Calculated properties

| Crystal | Space group | System | Theory | Remark | Result |
|---|---|---|---|---|---|
| TaC | Fm3̄m | one N atom captured by the C monovacancy, N neighboring 6 Ta, incl. C vacancy formation, μ_N from NH₃ with H₂ as product, μ_C from pure C | PBEsol on rescaled r2SCAN geometries | not checked against measurements | energy of solution ΔE_sol (ZPE not included) 0.31 eV; heat of solution with the ZPE correction calculated in r2SCAN -0.12 eV |
| SiO₂ (amorphous) | - | one He atom, most stable site in a single supercell, center 3.03 Å from the nearest unperturbed host atom, shortest guest–host distance d(He–O) = 3.04 Å | r2SCAN+rVV10 | not checked against measurements; a learned potential made the glass | incorporation energy E_inc (free-gas reference, negative means bound) -0.04 eV; ZPE correction to the solution energy 0.01 eV |
| organosilicate glass (SiCOH) with two methyl groups to three Si (modelled as Si27C18O45H54) | - | one NO molecule, at one cell's lowest site, centred 2.52 Å from the nearest atom of the undisturbed glass, closest contact N to O 2.68 Å | PBE0-D3(BJ) on r2SCAN+rVV10 geometries | not checked against measurements; the glass is a bond-switching model; the search can miss sites where the gas takes an electron or reacts; a structure isn't fully relaxed | incorporation energy E_inc (free-gas reference, negative means bound) -0.20 eV |
| CuAl2 | I4/mcm | Zn on Al's site | DFT-r2SCAN | not checked against measurements | Zn impurity formation energy, referenced to bulk Zn and bulk Al 0.37 eV |
| interstitial metal atom, Ir, in organosilicate low-k dielectric (SiCOH) with [CH3]/[Si] = 2/3 | - | charge state -1, EF at midgap, averaged over the lowest-energy site of each cell | r2SCAN+rVV10 on r2SCAN geometries | not checked against measurements; the glass is a bond-switching model | solution energy relative to bulk Ir 4.83 eV; E_sol vs. isolated Ir atom -2.74 eV |
| amorphous Al2O3 | - | one He atom, at one cell's lowest site, centred 2.59 Å from the nearest atom of the undisturbed glass, closest contact He to O 2.63 Å | r2SCAN on r2SCAN+rVV10 geometries | not checked against measurements; a learned potential made the glass | incorporation energy E_inc (free-gas reference, negative means bound) 0.11 eV |
| one excess In atom in amorphous Si-rich silicon nitride (SiN) hydrogenated to 13 at.% H | - | charge state +3, EF at midgap, averaged over the lowest-energy site of each cell | HSE06 on r2SCAN geometries | not checked against measurements; the glass is a bond-switching model | E_sol vs. isolated In atom 2.27 eV |
| Ta₂C | P3̄m1 | Ag atom occupying a C lattice site | PBEsol on r2SCAN geometries | not checked against measurements | solution energy of Ag relative to bulk Ag and diamond 8.80 eV |